Computed values

At the GGA-PBEsol level, Zn2As2O7 (C2/m) shows an electron effective mass m* of 0.28 mₑ. At the Tersoff (force field) level, GeSi₅ (P3m1) (+1.5% biaxial strain in the (0001) plane) (remark: without LO-TO splitting) shows an ω_max(Γ) of 515 cm^-1. According to r²SCAN, Nb₂CSi (Pmmn) (at 3 GPa) has a density of states within about 0.2 eV of the Fermi energy of 0.495 states/eV per atom. At the SCAN level, calcium sulfate (F4̄3m) (at 3 GPa) shows a theoretical electronic band gap of 5.77 eV. At the GGA-PBEsol level, ordered GeZr₀.₅Ti₀.₅O₃ (R3m) (+1.2% uniaxial strain along [0001]) shows a strain energy per atom of 0.471 meV/atom and an applied uniaxial stress (σ > 0 for tension) of 1.223 GPa. At the rVV10 level, 3R-MoS2 (R3m) shows a lattice constant a of 3.218 Å, a lattice parameter c of 18.52 Å, a density of 4.800 g/cm^3 and an avg. NN distance r_NN of 2.435 Å. Measurements on it find a = 3.16, c = 18.45 Å (molybdenite-3R) and a density of 5.0098 g/cm³ (3R, single crystal). At the GGA-PBE level, Mg2CdZn3O6 (P3m1) (+2% biaxial strain in the (11-20) plane, other dimensions held) shows an electron effective mass m* of 0.20 mₑ. According to GGA-PBEsol, Ca₂TiCrO₆ (P4/mmm) has an enthalpy of formation of -2.81 eV per atom.